Calculated properties

Compound, System, Functional, Remark, Result
short-circuited HfN(111)/wz-GaN(0001)/HfN(111) heterostructure with each electrode terminated by its Hf plane, "8 cation planes thick, rock-salt HfN strained to fit the film, single domain, at the interface that the polarization points toward", r2SCAN+rVV10, not checked against measurements; an interface reacted; the film reconstructed here, "2D density of N(film)···Hf(electrode) close contacts 34.2 per nm²; d_min(N_film–Hf_electrode) 2.10 angstrom; avg. contact length, film N to electrode Hf 2.11 angstrom; 2D density of Ga(film)···Hf(electrode) close contacts 34.2 per nm²; d_min(Ga_film–Hf_electrode) 3.46 angstrom; avg. contact length, film Ga to electrode Hf 3.47 angstrom"
"shorted metal/Al₀.₆₇Sc₀.₃₃N/metal structure ((0001)-oriented wurtzite film, Hf(0001) electrodes)", "8 cation planes thick, ordered alloy with zigzag chains of the rarer cation, hcp Hf strained to fit the film, single domain, at the interface that the polarization points away from", r2SCAN+rVV10, not checked against measurements; an interface reacted, "2D density of N(film)···Hf(electrode) close contacts 43.4 per nm²; d_min(N_film–Hf_electrode) 2.22 angstrom; avg. contact length, film N to electrode Hf 2.31 angstrom; 2D density of Al(film)···Hf(electrode) close contacts 21.7 per nm²; d_min(Al_film–Hf_electrode) 2.86 angstrom; avg. contact length, film Al to electrode Hf 2.89 angstrom"